Calculated properties

Calculations on Ca-Ta co-doped h-BN-like AlN (4.17% Ca, 2.08% Ta of cation sites), constrained to be planar (relaxed lattice parameters and positions (zero stress), one Al45Ca2TaN48 SQS, no configurational averaging) with HSE06 on r2SCAN+rVV10 geometries (remark: not checked against measurements) yield a highest filled level relative to the wurtzite phase's (aligned at the anions) of 0.71 eV and a lowest empty level relative to the wurtzite phase's (aligned at the anions) of 0.01 eV.

With LAK + defect scattering theory, we obtain for off-center H on Si's site in ZrSi2 (Cmcm) (the 4c Si site whose nearest neighbor is Si at 2.60 Å) (remark: not checked against measurements) a residual resistivity in the dilute limit (averaged over directions) of 27.7 μΩ cm per at.%.

With r2SCAN+rVV10, we obtain for a substrate-free Hf0.5Zr0.5O2 film with a thickness of 8 cation layers, cut parallel to the (101) plane of the polar Pca21 crystal (polar axis along c, alternating Hf/Zr layers, 1 F⁻ added to the positive face and 1 F substituted for O on the negative face per 1×2 cell (74 Å²)) (remark: not checked against measurements) a mean bond length in cation layer 1 (counted from the polarization's positive face) of 2.071 Å, a mean bond length in cation layer 2 (counted from the polarization's positive face) of 2.125 Å, a mean bond length in cation layer 3 (counted from the polarization's positive face) of 2.136 Å, a mean bond length in cation layer 4 (counted from the polarization's positive face) of 2.136 Å, a mean bond length in cation layer 5 (counted from the polarization's positive face) of 2.134 Å and a mean bond length in cation layer 6 (counted from the polarization's positive face) of 2.138 Å.

Calculations on the gas-phase dissociation Fe(CO)3(NCMe) → Fe(CO)3 + MeCN (NCMe: acetonitrile) with ωB97M-V//ωB97X-D3(BJ) (remark: not checked against measurements) yield a bond dissociation energy at 0 K of 1.16 eV.

Calculations on La_i at the 30° Shockley partial in silicon (Fd-3m) (Burgers vector 1/6⟨112⟩, line along ⟨110⟩, glide plane (111), core structure: glide set, with its core atoms paired along the line, one defect per 15.4 Å of line) with r2SCAN (remark: not checked against measurements) yield a transition level above the bulk valence band (+2/+1, at the core) of 0.19 eV, a transition level above the bulk valence band (+1/0, in the bulk) of 0.43 eV and a transition level above the bulk valence band (0/-1, in the bulk) of 0.70 eV.

With ωB97X-D3(BJ), we obtain for gaseous ZnEtF (name: ethylfluorozinc) a zero-point energy of 1.826 eV.

With ωB97M-V//ωB97X-D3(BJ), we obtain for the gas-phase ion-pair formation e⁻ + RhCl(OH) → Rh(OH)⁺ + Cl⁻ + e⁻ (remark: not checked against measurements; a ground state's spin is unsure) a thermochemical threshold energy at 0 K of 8.26 eV.

Calculations on the Si_Se defect in orthorhombic germanium selenide (μ_i = μ_i(pure element) for every species) with rev-vdW-DF2 with HSE06 band edges (remark: not checked against measurements) yield a formation energy with Fermi level in mid gap of 2.23 eV and a most stable charge with Fermi level in mid gap of -2 e.

With PBEsol ΔSCF on r2SCAN geometries, we obtain for the mean line of the regular Hf atoms 3 to 5.5 Å from the metal in the monoclinic HfO2(010) in a stack of Mo(110)/m-HfO2(010)/Mo(110) stack with 5.6 extra O atoms per nm² (remark: one small model of the interface; the oxide's binding energies are probably too high) a difference of the Hf 4f binding energy from that of gaseous HfF4 (the solid's counted from the Fermi level, and the gas's from the vacuum level) of -8.39 eV.

With LAK on r2SCAN geometries, we obtain for a Ga atom (bonded to 4 O at 1.81 to 1.90 Å) in amorphous InGaZnO4 of low density (5.53 g/cm³) (defect-free, quenched sample 6) (remark: such values missed their lab check; a learned potential made the glass; the sign means little, as η is near 1) a quadrupole coupling C_Q of ⁷¹Ga of 20.2 MHz.

With scalar-relativistic Hartree-Fock, we obtain for the isolated neutral Ga–Ta diatomic system (spin treatment: unrestricted, state: lowest found) (remark: unlike r2SCAN's) a net number of unpaired spins (1.1 Å apart) of 4, a net number of unpaired spins (1.2 Å apart) of 4, a net number of unpaired spins (1.8 Å apart) of 6, a net number of unpaired spins (2 Å apart) of 6 and a net number of unpaired spins (2.4 Å apart) of 6.

Calculations on a bilayer of WSSe (S-W-Se from the bottom) on MoSe2 in AbA AcA stacking (stacking written from the bottom layer up, anion sites capitalized, lattice mismatch fully accommodated by strain) with rev-vdW-DF2 (remark: not checked against measurements) yield an electrostatic potential step (vacuum above minus below) of 676.6 mV.

With RPBE-D3//r2SCAN+rVV10, we obtain for Ti(OMe)4 adsorbed on α-quartz SiO2(0001) with 9.7 geminal silanols per nm² (intact molecule, surface coverage 0.70 nm^-2) (remark: the same calculation in r2SCAN+rVV10 missed its lab check; counts from the monomer, though the vapour can be largely dimers) an adsorption energy (negative if bound) of -0.73 eV.

Calculations on the step in which adsorbed N(CH3)2 and adsorbed O react to give adsorbed CH3NCH2 and adsorbed OH on Cu(111) with harmonic transition-state theory on RPBE//rev-vdW-DF2 yield a log10 of the forward rate constant in s⁻¹ (200 °C, per site at unit coverages) of 7.2, a log10 of the forward rate constant in s⁻¹ (300 °C, per site at unit coverages) of 8.3, a log10 of the forward rate constant in s⁻¹ (400 °C, per site at unit coverages) of 9.1 and a log10 of the backward rate constant in s⁻¹ (300 °C, per site at unit coverages) of 2.2.

With LDA, we obtain for layered hexagonal (held flat) AlN with Si on 18.8% of the cation sites and compensating vacancies on 6.25% of the cation sites (stress-free, one quasi-random Al36Si9N48 cell) (remark: not checked against measurements) an energy relative to the wurtzite phase of 188.2 meV per formula unit.

With rev-vdW-DF2, we obtain for Al(CH3CH(CH2)CH3)F2(ads) on RuAl(100) with outermost Al layer a zero-point energy change on adsorption of -0.01 eV, a net Bader charge on the adsorbate of -0.50 e, a work function change on adsorption (one adsorbate per 1.07 nm²) of 0.21 eV and a highest harmonic wavenumber of the adsorbate of 3006 cm-1.